[DFT (LDA)] PbHfO₃ perovskite, space group R3c, zero stress, pseudocubic axes with a ≤ b ≤ c (remark: the same calculation in r2SCAN+rVV10 missed its lab check; the cell is polar, so this may be a frozen ferroelectric's response): soft-mode fraction of the ionic dielectric constant along a = 0.30, b-axis soft-mode contribution normalized to the b-axis ionic dielectric constant = 0.30